Calculated properties

bare Ru(0001), reaction Ru(EtCp)2 → C14H17Ru* + H* (by C-H scission; Ru(EtCp)2 = bis(ethylcyclopentadienyl)ruthenium) at a full inhibitor layer of 1,3-dimethylimidazol-2-ylidene (bound by IMe → C5H7N2* + ½ H2; 3.8 per nm²), less one molecule per cell,, 1.57 nm² cell, gas at 10 Pa by transition-state theory on r2SCAN+rVV10 (remark: not checked against measurements; assumes that the H is carried off; with estimated vibrations) -> log10 of the net rate per site in s⁻¹ at 150 °C, for this reaction in the absence of competing ones 1.4, log10 of the net rate per site in s⁻¹ at 250 °C, for this reaction in the absence of competing ones 0.8, log10 of the net rate per site in s⁻¹ at 350 °C, for this reaction in the absence of competing ones 0.5
gas-phase dissociation AlMe(NMe2) → AlMe + NMe2 by PBE0-D3(BJ)//ωB97X-D3(BJ) (remark: not checked against measurements) -> bond strength (BDE, 0 K) 2.41 eV
clean CoSi2(111) surface with Si–Co–Si trilayer termination, C atom (bonded to 3 H and C; one of 3 alike) of intact adsorbed tBuNH2, surface coverage 0.91 nm⁻² by r2SCAN ΔSCF on r2SCAN+rVV10 geometries (remark: not checked against measurements) -> initial-state part of the C 1s shift (relative to C bonded to 3 H and C in gaseous tBuNH2, after adding the adsorbate-free surface's work function) 1.69 eV
OH-terminated amorphous Al2O3 (7.2 OH nm⁻²), C atom (in C2H5; bonded to 2 H and C, and to Al of the surface) of reacted ZnEt2 (split into C2H5Zn (on O) and C2H5 (on Al)), surface coverage 0.45 nm⁻² by r2SCAN+rVV10 (remark: one small patch, and a learned potential made the glass; the surface is metastable, as it has a lower form; other products may be lower) -> interatomic distance between bonded C and H atoms 1.10 angstrom, C-C bond distance 1.53 angstrom, r(C_ads–Al_surf) 1.98 angstrom, height relative to the topmost heavy atom of the surface before adsorption 0.4 angstrom
pristine monoclinic ZrO2(-111), C atom (bonded to 3 H and O) of intact adsorbed MeOH, surface coverage 0.75 nm⁻² by PBEsol ΔSCF on r2SCAN+rVV10 geometries (remark: not checked against measurements) -> C 1s XPS chemical shift from C bound to 3 H and one O in gaseous methanol -0.86 eV
amorphous Ta2O5 surface with an OH density of 4.7 nm⁻², reaction Ru(tmm)(CO)3 → Ru(tmm)(CO)2* + CO (Ru(tmm)(CO)3 = tricarbonyl(trimethylenemethane)ruthenium) at a full inhibitor layer of butanethiol (bound by BuSH + OH* → C4H9S* + H2O; 3.1 per nm²), in-plane cell area 1.27 nm² by HSE06-D3(BJ)//r2SCAN+rVV10 (remark: not checked against measurements; one patch of a glass that a learned potential made; the slab has a lower form) -> ΔE_rxn (separated reactants → adsorbed products) 0.95 eV, overall energy change of reaction from isolated reactants to isolated products 0.97 eV
CHCHC* → CCHC* + H* on Co(0001) by rev-vdW-DF2 (remark: this method missed its lab check) -> forward activation barrier from the adsorbed reactant 0.62 eV
Ga2O3 in C2/m, (-111) surface, β-gallia-type structure, axes b < c < a, β = 104°, 16.1 Å slab, relaxed in the 1×1 cell, cut between atomic planes 0.30 Å apart, with O outermost on both sides, for the Ga atom 0.82 Å below the outermost atom by DFT-r2SCAN -> out-of-plane displacement Δz from the bulk site (positive outward) -0.16 angstrom, in-plane shift Δr_∥ from the bulk lattice site 0.35 angstrom, net Bader charge 1.82 e, shortest gallium-oxygen distance 1.736 angstrom